Within r²SCAN, V2WMo [F-43m] is found to have a shear modulus of 65 GPa and a Young's modulus of 178 GPa.
Within r²SCAN, CuBa16Ge15Si16 [R3] is found to have a shear modulus of 32 GPa and a Young's modulus of 79 GPa.